Calculated properties

manganese solute at the Σ5 (310)[001] coincidence-site-lattice symmetric tilt boundary in bcc molybdenum, Γ = 1/0.78 atoms/nm² by DFT (r2SCAN) (remark: not checked against measurements) -> free-surface segregation energy from a substitutional site in bulk Mo (negative if bound) (solute at its most stable site on either fracture surface) -1.23 eV
Ti at the Mo(001)/TiN(001) coincidence interface, solute coverage 1 atom per 0.79 nm², 8:9 coincidence cell, 45° rotation, TiN strained -0.7% and -0.7% by DFT (r2SCAN) (remark: not checked against measurements; an idealized interface, with no sites tried inside the TiN) -> free-surface segregation energy from a substitutional site in bulk Mo (negative if bound) (solute on the TiN fracture surface) 3.18 eV
S segregant at the O-terminated Mo(110)/SiO2(0001) coincidence interface (SiO2 as α-quartz), solute coverage 1 atom per 1.19 nm², 17:6 coincidence cell, 4.7° rotation, SiO2 strained -0.9% and -4.3% by DFT (r2SCAN) (remark: not checked against measurements; an idealized interface, with no sites tried inside the SiO2; the partner has distorted; the conductor would break within itself first; the fracture surfaces are metastable; the bare oxygen-rich face may have a lower form) -> free-surface segregation energy from a substitutional site in bulk Mo (negative if bound) (solute on the Mo fracture surface) -4.91 eV